DFT results

Calculations on the band of the bend of OH bonded to Si (mixed with the Si-O stretch of OH bonded to Si; motion of the slab's own bonds; the 4th highest in wavenumber of 6 such; one mode per cell) at the reacting site before the step Si-O-H* + HfCl4 → Si-O-HfCl3* + HCl (earlier: SiCl4 binds at O-H and loses Cl as HCl, then H2O replaces the grafted group's Cl with OH, releasing HCl (three times)) on α-cristobalite SiO2(101) with 4.9 single silanols per nm² (1.6 nm² cell) with r²SCAN+rVV10 yield a band composition (share of the assigned motion) of 56 %.
Calculations on the band of the bend of CH bonded to two C and Ru (mixed with the skeletal bend at CH bonded to two C and Ru; the 4th highest in wavenumber of 5 such; 11 modes per cell) at the reacting site after the step RuCp2 → C10H9Ru* + H* (RuCp2 dissociates at a C-H bond of a ring) on Ru(0001), with a quarter layer of O in hcp hollows (2×2) (1.0 nm² cell) with r²SCAN+rVV10 (remark: the product may have lower forms) yield a band composition (share of the assigned motion) of 78 %.